Computed values

formula & symmetry & system & method & remark & result \\
\hline
monoclinic Ga$_2$O$_3$ & - & Mg incorporated on the Ga sublattice neighboring H in an interstitial position, charge +1, spin 1/2, on the Ga site with 6 O at a mean 2.00 Å, about C1 symmetry, nucleus: Mg with 6 O at 1.97 to 2.18 Å, part of the defect, 2.13 Å from the atom with the most spin & DD-PBE0 on HSE06 geometries & the isotropic part lacks core polarization & isotropic hyperfine constant a(²⁵Mg) 2.16 MHz; axial component b of the ²⁵Mg hyperfine tensor (A$_∥$ = A$_{iso}$ + 2b) -0.30 MHz \\
SiC & P6$_3$mc, No. 186 & 90° 1/3⟨1-100⟩ partial dislocation on the basal plane, 4H polytype, Burgers vector 1/3⟨1-100⟩, line along ⟨11-20⟩, glide plane (0001), core structure: glide set, with the double-period reconstruction, dipole array with cores 19 Å apart & r2SCAN & not checked against measurements & most acute bond angle at the silicon core 94 deg; upper limit of the bond-angle range at the Si core 134 deg; lowest Voronoi volume change per atom with respect to the bulk, Si core -5.3 %; max. ΔV/V$_{bulk}$ of the atomic Voronoi cells at the Si core 14.5 % \\
β-Si$_3$N$_4$ (0001) slab with 6.0 surface NH$_2$ and 6.0 surface NH per square nanometer & - & etch step (*N)SiF3 + PF5(g) → *N(PF4) + SiF4(g) (PF5 breaking the last Si-N back bond; once the site has reacted with 2 HF; the site also has a dative bond), lateral cell area of 1.50 nm² & r2SCAN+rVV10 & this method missed its lab check on barriers; a higher saddle may lie on the way; other bonds change too; the reference surface relaxed to a lower form & intrinsic barrier from the adsorbed state 1.53 eV; energy of the transition state relative to the isolated reactants 1.18 eV; effective barrier including desorption, defined as the largest rise from any state to a later state 1.53 eV \\
layered hexagonal (held flat) GaN with Zn on 25% of the cation sites and Si on 25% of the cation sites & - & stress-free, one quasi-random Ga24Zn12Si12N48 cell & r2SCAN+rVV10 & - & effective coordination number around N 3.4; average length of bonds to N 1.884 Å \\
the reaction Ru(EtCp)(dmpd)* → Ru(EtCp)* + dmpd* on Ru(0001) precovered with 10.1 H per nm² & - & 1.59 nm² cell, dmpd: 2,4-dimethylpentadienyl & RPBE//rev-vdW-DF2 & the search may have missed a lower arrangement of the layer; any barrier to entering the layer is left out; only an estimate, as no saddle converged; further bonds break past the saddle & E$_{TS}$ relative to the gas-phase reactant 1.78 eV \\
PhSH adsorbed on bare Mo(110) & - & non-dissociative adsorption, θ = 0.89 nm⁻² & vdW-DF2 & the same calculation in r2SCAN+rVV10 missed its lab check; at best metastable, as a reacted form is lower in r2SCAN+rVV10 & ΔE$_{ads}$ (negative means binding) -1.23 eV \\
AlMe2(OiPr) adsorbed on fluorinated monoclinic ZrO2(-111), with 18.0 F per nm² & - & non-dissociative adsorption, θ = 0.75 nm⁻² & ωB97M-V//r2SCAN+rVV10 & not checked against measurements; counts from the monomer, though the vapour can be largely dimers; the surface is metastable, as it has a lower form; a bond of the surface opens & ΔE$_{ads}$ (negative means binding) -2.18 eV \\
Cl atom loss on electron ionization of gaseous RhHCl$_2$ leaving a rearranged RhHCl⁺ cation and 2 free electrons & - & - & B2GP-PLYP-D3(BJ)//ωB97X-D3(BJ) & not checked against measurements; a ground state's spin is unsure & thermochemical threshold at 0 K 10.81 eV \\
amorphous phase of In-Ga-Zn-O with 1:1:4 cation stoichiometry & - & Zn atom (bonded to 4 O; 3.19 Å from the defect) at interstitial H (charge -1; as a hydroxyl; nearest metals Ga at 2.4 Å, Zn at 2.5 Å, Zn at 2.6 Å, Ga at 2.8 Å and Ga at 3.0 Å) & LAK on r2SCAN geometries & such values missed their lab check; a learned potential made the glass; it may ionize in a larger cell; metals trap two of the electrons, and in HSE06 such forms are almost never as stable as charge +1 & C_Q(⁶⁷Zn) -17.2 MHz \\
gas-phase reaction SiMe3(O2CH) → SiMe3 + O2CH & - & - & ωB97M(2)//PBE0-D3(BJ) & not checked against measurements & DH_298 (bond dissociation enthalpy) 525.6 kJ/mol \\
wz-AlN:Zn,Si with 12.5% Zn and 12.5% Si as percentages of all cation sites & - & zero stress, single Al$_{36}$Zn$_6$Si$_6$N$_{48}$ SQS, lowest-energy unconstrained switching path found, 48 f.u. reversed & r2SCAN+rVV10 & - & volume per cation site at the transition state 21.20 Å3; c/a ratio at the transition state 1.629; calculated band gap E$_g$ (at the transition state) 2.95 eV \\
a-InGaZnO$_4$ & - & O atom (bonded to 2 In and 2 Ga; 3.56 Å from the defect) at an O vacancy (charge +2; the missing O was bonded to 1 In, 1 Ga and 1 Zn; nearest metals In at 2.1 Å, Zn at 2.2 Å, Ga at 2.4 Å, Zn at 2.9 Å and Zn at 3.0 Å) & r2SCAN & such values missed their lab check; a learned potential made the glass & ¹⁷O C_Q -3.48 MHz; quadrupole asymmetry parameter η 0.56 \\
lone tin adatom on the graphene surface & - & - & r2SCAN+rVV10 & this method missed its lab check on metal adatoms & adatom adsorption energy, E$_{ads}$ = E(slab+atom) − E(slab) − E(atom) -0.460 eV \\
amorphous phase of In-Ga-Zn-O with 2:1:1 cation stoichiometry & - & Zn atom (bonded to 4 O; 3.35 Å from the defect) at an O vacancy holding one H (charge +1; as H on metal; the missing O was bonded to 1 Ga and 2 Zn; nearest metals Ga at 1.9 Å, Zn at 2.0 Å, Zn at 2.8 Å, Zn at 3.0 Å and Zn at 3.3 Å) & HSE06 on r2SCAN geometries & such values missed their lab check; a learned potential made the glass & C_Q(⁶⁷Zn) -11.6 MHz \\
In-substituted polar orthorhombic HfO$_2$ with In on 6.25% of cation sites and 1.56% of the O sites vacant to compensate it & - & (111) thin film under +2% epitaxial strain, equal biaxial, one Hf$_{30}$In$_2$O$_{63}$ SQS supercell, single-domain, Cartesian 1 along the longest lattice vector of the polar cell, 3 along +P with fluorite as the zero of polarization & r2SCAN+rVV10 & not checked against measurements & C$_{44}$ 85 GPa; C$_{55}$ 68 GPa; C$_{66}$ 108 GPa \\
adsorbed N(CH$_3$)$_3$ on the Al-terminated γ-TiAl(110) surface & - & - & rev-vdW-DF2 & this method missed its lab check & binding energy to the surface (negative if bound) -1.06 eV; formation energy referenced to gas-phase CH$_4$, NH$_3$ and H$_2$ 1.56 eV \\
TiSi$_2$ & Fddd, No. 70 & one N atom captured by the Si monovacancy, 1 Si and 3 Ti around the nitrogen atom & r2SCAN & - & net Bader charge of nitrogen -1.76 e; V$_{Bader}$(N) 12.9 Å3 \\
Si & - & Al-vacancy complex, charge -1, spin 1, about D3d symmetry, nucleus: Si with 4 Si at 2.34 to 2.36 Å, 2.35 Å from the atom with the most spin, mean of 12 alike & HSE06 & the ground state is unsure; the isotropic part lacks core polarization & weakest principal silicon-29 hyperfine coupling 0.05 MHz; median-magnitude eigenvalue of A(²⁹Si) 0.27 MHz; largest-magnitude principal value of the ²⁹Si hyperfine tensor -3.69 MHz \\
exchange reaction GeCl$_4$(g) + Al(CH$_3$)$_3$(g) → GeCl$_3$CH$_3$(g) + Al(CH$_3$)$_2$Cl(g) & - & - & transition-state theory with Eckart tunneling on PBE0-D3(BJ)//ωB97X-D3(BJ) & not checked against measurements & decadic logarithm of the reaction rate constant in cm³ per molecule per second at 100 °C in the high-pressure limit -21.2; decadic logarithm of the reaction rate constant in cm³ per molecule per second at 200 °C in the high-pressure limit -19.9; decadic logarithm of the reaction rate constant in cm³ per molecule per second at 300 °C in the high-pressure limit -19.0; decadic logarithm of the reaction rate constant in cm³ per molecule per second at 400 °C in the high-pressure limit -18.3 \\
amorphous SiO2 with 4.1 OH per nm² & - & reaction [C2H3O2]* + Ru(EtCp)(NC4H4) → EtCp* + [C2H3O2]Ru(NC4H4) (Ru(EtCp)(NC4H4) = (ethylcyclopentadienyl)(pyrrolyl)ruthenium) at a full inhibitor layer of acetic acid (bound by AcOH + OH* → C2H3O2* + H2O; 3.4 per nm²), 1.45 nm² cell, gas at 10 Pa & transition-state theory on rev-vdW-DF2//r2SCAN+rVV10 & not checked against measurements; a higher saddle may lie on the way; from a constrained structure, not a true saddle; one patch of a glass that a learned potential made; the by-product is still bonded; the slab has a lower form; with estimated vibrations & log10 of net reaction events per site per second at 150 °C, disregarding competing reactions -27.3; log10 of net reaction events per site per second at 250 °C, disregarding competing reactions -22.3; log10 of net reaction events per site per second at 350 °C, disregarding competing reactions -19.1 \\
AlN(0001) with a mixed 3:1 NH$_2$:NH$_3$ termination, one group on every top Al atom & - & reaction N-H* + MoOCl4 → N-MoOCl3* + HCl, lateral cell area: 1.00 nm² & HSE06-D3(BJ)//r2SCAN+rVV10 & not checked against measurements; other bonds change too; the adsorbed by-product has given its proton to another atom; the polar slab has an unscreened field & ΔE$_{rxn}$ (separated reactants → adsorbed products) -1.63 eV; energy of desorption of the volatile product 0.57 eV \\
ruthenium monovacancy on the mixed ruthenium–silicon termination of CsCl-type RuSi(110) & - & ideal truncation of the bulk crystal & r2SCAN & this method missed its lab check on pure metals' adatoms & migration energy along [001] 2.06 eV; activation energy Q for [001] diffusion, formation plus migration, at exact stoichiometry and 300 °C 2.25 eV; E$_{m⊥}$, migration barrier perpendicular to the [001] direction 3.29 eV; diffusion activation energy Q = E$_f$ + E$_m$ across [001], stoichiometric crystal at 300 °C 3.47 eV \\
P-4m2 Si$_3$Ge doped with 1.5×10²¹ cm⁻³ As (12.5% of the Ge sites) & - & ordered alloy, neutral dopants in a periodic supercell, undoped r2SCAN lattice parameters, without SOC & r2SCAN & not checked against measurements & electron–dopant coupling strength (RMS matrix element × cell volume, Δk = 1.14 Å⁻¹, 0.20 eV from the CB edge) 63 eV Å³ \\
Ba-alloyed SrTiO$_3$ perovskite with 2 Ba on the Sr sublattice per 8 formula units & - & space group Cm, single quasi-random configuration, relaxed stress-free cell & r2SCAN+rVV10 & not checked against measurements & O contribution to the valence band maximum 0.99; Ti contribution to the conduction band minimum 0.93 \\